{"compound": "InGaZnO4 quenched into the amorphous state at 270 K ps⁻¹", "system": "O atom (bonded to 3 Ga and 1 Zn; to 2 Ga and 1 Zn without the defect; 2.48 Å from the defect) at interstitial H (charge -1; as H on metal; nearest metals Ga at 1.7 Å, In at 2.0 Å, In at 2.7 Å, Ga at 3.1 Å and Ga at 3.1 Å)", "method": "DFT-r2SCAN", "remark": "such values missed their lab check; a learned potential made the glass; usually not the lowest form at this charge; the sign means little, as η is near 1", "NQCC C_Q for ¹⁷O [MHz]": 3.62, "electric-field-gradient (EFG) asymmetry η": 0.97}